Calculated properties

At the AM05 level, a (010)-oriented surface of orthorhombic intermetallic TiAl [Pmma] (17.4 Å film) shows a work function of 3.59 eV.
According to r²SCAN, a (010)-oriented surface of monoclinic intermetallic PtNi$_3$ [C2/m] (5.2 Å film) has a work function of 4.55 eV.
At the GGA-PBEsol level, a (100)-oriented surface of tetragonal nickel zirconium phosphide NiZrP$_2$ [P4/nmm] (7.2 Å film) shows a work function of 4.54 eV.
According to LDA, a (11$\bar{2}$0)-oriented surface of hexagonal intermetallic Ir$_3$Zn [P$\bar{6}$m2] (8.2 Å film) has a work function of 4.79 eV.